DFT results

With transition-state theory on rev-vdW-DF2//r2SCAN+rVV10, we obtain for the reaction MoO2Cl2 → MoOCl2* + O* at a full inhibitor layer of aniline (bound by aniline → C6H6N* + H*; 4.5 per nm²) on bare C54 TiSi2(001) surface (in-plane cell area 1.57 nm², pressure of the gas 10 Pa) (remark: not checked against measurements; from a constrained structure, not a true saddle; the product can fall back, so it assumes a further step that takes 1 s; the slab has a lower form; the top may be a constrained point on the way into the layer; with estimated vibrations) a log10 of the net rate per site in s⁻¹ at 250 °C, ignoring competing reactions of -11.6, a log10 of the net rate per site in s⁻¹ at 400 °C, ignoring competing reactions of -10.0 and a log10 of the net rate per site in s⁻¹ at 550 °C, ignoring competing reactions of -10.7. With transition-state theory on r2SCAN+rVV10, we obtain for the reaction CF3COOH → O2CCF3* + H* on clean copper (111) surface (in-plane cell area 0.88 nm², pressure of the gas 10 Pa) (remark: this method missed its lab check on sticking probabilities; assumes that the H is carried off) a log10 of the net rate per site in s⁻¹ at 150 °C, ignoring competing reactions of 2.7, a log10 of the net rate per site in s⁻¹ at 250 °C, ignoring competing reactions of 2.2, a log10 of the net rate per site in s⁻¹ at 350 °C, ignoring competing reactions of 1.9 and a log10 of the net rate per site in s⁻¹ at 450 °C, ignoring competing reactions of 1.8.